Crystal	Case	Theory	Remark	Result
a-InGaZnO4	In atom (bonded to 4 O at 2.03 to 2.09 Å), quenched sample no. 5, free of defects	HSE06 on r2SCAN geometries	such values missed their lab check, which had only other elements; a learned potential made the glass	¹¹⁵In quadrupolar coupling constant C_Q 236 MHz
amorphous indium gallium zinc oxide with an atomic ratio of In:Ga:Zn = 3:1:1	In atom (bonded to 5 O; 3.33 Å from the defect) at interstitial H (charge -1; as H on metal; nearest metals In at 1.8 Å, Zn at 1.9 Å, Ga at 2.7 Å, In at 2.9 Å and In at 3.3 Å)	HSE06 on r2SCAN geometries	such values missed their lab check, which had only other elements; a learned potential made the glass; usually not the lowest form at this charge	¹¹⁵In quadrupolar coupling constant C_Q -113 MHz
amorphous indium gallium zinc oxide with an atomic ratio of In:Ga:Zn = 10:1:1	In atom (bonded to 6 O; 2.51 Å from the defect) at interstitial H (charge +1; as a hydroxyl; nearest metals Zn at 2.2 Å, In at 2.5 Å, In at 2.6 Å, In at 2.7 Å and In at 2.9 Å)	LAK on r2SCAN geometries	such values missed their lab check, which had only other elements; a learned potential made the glass	¹¹⁵In quadrupolar coupling constant C_Q 68 MHz
amorphous In-Ga-Zn oxide (In:Ga:Zn = 2:2:1)	In atom (bonded to 5 O at 2.06 to 2.18 Å), defect-free, quenched sample 1	r2SCAN	such values missed their lab check, which had only other elements; a learned potential made the glass	¹¹⁵In quadrupolar coupling constant C_Q 161 MHz; ηQ 0.33
amorphous indium gallium zinc oxide with an atomic ratio of In:Ga:Zn = 2:1:1	In atom (bonded to 5 O; 3.74 Å from the defect) at an O vacancy (charge 0; the missing O was bonded to 2 Ga and 1 Zn; nearest metals Ga at 1.4 Å, Ga at 1.5 Å, Zn at 2.1 Å, Ga at 2.8 Å and Ga at 3.7 Å)	HSE06 on r2SCAN geometries	such values missed their lab check, which had only other elements; a learned potential made the glass	¹¹⁵In quadrupolar coupling constant C_Q 120 MHz
amorphous indium gallium zinc oxide with an atomic ratio of In:Ga:Zn = 2:1:2	In atom (bonded to 6 O; 3.56 Å from the defect) at an O vacancy (charge 0; the missing O was bonded to 1 In, 1 Ga and 2 Zn; nearest metals Zn at 1.6 Å, Ga at 1.8 Å, Zn at 1.8 Å, In at 2.9 Å and Zn at 3.4 Å)	HSE06 on r2SCAN geometries	such values missed their lab check, which had only other elements; a learned potential made the glass	¹¹⁵In quadrupolar coupling constant C_Q 172 MHz
amorphous InGaO_x (In/Ga = 3/1)	In atom (bonded to 6 O; 3.72 Å from the defect) at interstitial H (charge -1; as H on metal; nearest metals Ga at 1.5 Å, Ga at 3.0 Å, In at 3.0 Å, Ga at 3.1 Å and Ga at 3.2 Å)	LAK on r2SCAN geometries	such values missed their lab check, which had only other elements; a learned potential made the glass; usually not the lowest form at this charge	¹¹⁵In quadrupolar coupling constant C_Q -309 MHz
amorphous indium gallium zinc oxide with an atomic ratio of In:Ga:Zn = 5:1:3	In atom (bonded to 5 O at 2.07 to 2.21 Å), quenched sample no. 4, free of defects	HSE06 on r2SCAN geometries	such values missed their lab check, which had only other elements; a learned potential made the glass	¹¹⁵In quadrupolar coupling constant C_Q 172 MHz
amorphous indium gallium zinc oxide with an atomic ratio of In:Ga:Zn = 4:1:1	In atom (bonded to 5 O; 2.26 Å from the defect) at interstitial H (charge +1; as a hydroxyl; nearest metals In at 2.3 Å, In at 2.6 Å, Zn at 2.6 Å, In at 2.6 Å and In at 2.8 Å)	LAK on r2SCAN geometries	such values missed their lab check, which had only other elements; a learned potential made the glass; the sign means little, as η is near 1	¹¹⁵In quadrupolar coupling constant C_Q -188 MHz
amorphous indium gallium zinc oxide with an atomic ratio of In:Ga:Zn = 3:1:2	In atom (bonded to 5 O at 2.07 to 2.28 Å), quenched sample no. 1, free of defects	LAK on r2SCAN geometries	such values missed their lab check, which had only other elements; a learned potential made the glass	¹¹⁵In quadrupolar coupling constant C_Q 94 MHz
amorphous In-Ga-Zn oxide (In:Ga:Zn = 1:1:2)	In atom (bonded to 6 O at 2.07 to 2.33 Å), defect-free, quenched sample 4	HSE06 on r2SCAN geometries	such values missed their lab check, which had only other elements; a learned potential made the glass	¹¹⁵In quadrupolar coupling constant C_Q 208 MHz
amorphous In-Ga-Zn oxide (In:Ga:Zn = 2:1:3)	In atom (bonded to 5 O at 2.10 to 2.20 Å), defect-free, quenched sample 2	LAK on r2SCAN geometries	such values missed their lab check, which had only other elements; a learned potential made the glass	¹¹⁵In quadrupolar coupling constant C_Q 237 MHz
amorphous InZnO_x (In/Zn = 1/1)	In atom (bonded to 5 O at 2.06 to 2.21 Å) (the lower in coupling of 2 such), quenched sample no. 2, free of defects	r2SCAN	such values missed their lab check, which had only other elements; a learned potential made the glass	¹¹⁵In quadrupolar coupling constant C_Q -225 MHz; ηQ 0.73
amorphous In2O3	In atom (bonded to 5 O; 2.72 Å from the defect) at an O vacancy (charge +2; the missing O was bonded to 3 In; nearest metals In at 2.2 Å, In at 2.6 Å, In at 2.7 Å, In at 3.4 Å and In at 3.7 Å)	r2SCAN	such values missed their lab check, which had only other elements; a learned potential made the glass; includes a lasting rearrangement of the glass	¹¹⁵In quadrupolar coupling constant C_Q 238 MHz; ηQ 0.60
amorphous indium gallium zinc oxide with an atomic ratio of In:Ga:Zn = 3:2:1	In atom (neighbours O at 2.16, 2.18, 2.19 and 2.25 Å; H at 1.78 Å; nearest metal Ga at 2.93 Å; 1.78 Å from the defect) at an O vacancy holding two H (charge 0; as two H on metals; the missing O was bonded to 2 In and 1 Zn; nearest metals In at 2.0 Å, Zn at 2.3 Å, In at 2.4 Å, Ga at 2.8 Å and Ga at 3.4 Å)	r2SCAN	such values missed their lab check, which had only other elements; a learned potential made the glass	¹¹⁵In quadrupolar coupling constant C_Q -283 MHz; ηQ 0.39